Calculated properties

r2SCAN meta-GGA run on low-density non-crystalline InGaZnO₄ (mass density 5.24 g/cm³), Zn atom (bonded to 4 O; 3.40 Å from the defect) at an O vacancy (charge +2; the missing O was bonded to 1 In, 1 Ga and 1 Zn; nearest metals In at 2.6 Å, Zn at 2.9 Å and Zn at 3.4 Å) (remark: such values missed their lab check; a learned potential made the glass; includes a lasting rearrangement of the glass) finished: zinc-67 quadrupolar coupling C_Q = -19.1 MHz, quadrupole asymmetry parameter η = 0.31